Formula  System  Method  Remark  Force pulling the F back (at 7.09 fs) [eV/Å]  Force pulling the F back (at 15.59 fs) [eV/Å]  Force pulling the F back (at 24.29 fs) [eV/Å]  Force pulling the F back (at 36.88 fs) [eV/Å]  Force pulling the F back (at 51.23 fs) [eV/Å]
initially bare cubic TaN(100), then modified (added F: 5.2 per nm²)  recoil ejection of F from the surface, outermost F coordinated to 1 Ta of the surface, one run after a 6.21 eV kick straight out along the normal, lateral cell area 0.77 nm², 0 K  r2SCAN molecular dynamics  the fragment may still share charge with the slab where its flight was stopped  3.59  2.65  1.67  0.66  0.33